Computed values

Compound & System & Functional & Remark & Most negative segregation energy among the sites, from the most stable site in bulk Cu (negative = attractive) [eV] \\
\hline
P at the Σ7 (321)[-111] symmetric tilt grain boundary in fcc Cu & 1.05 solute atoms per nm² & RPBE & the same calculation in r2SCAN missed its lab check & -0.79 \\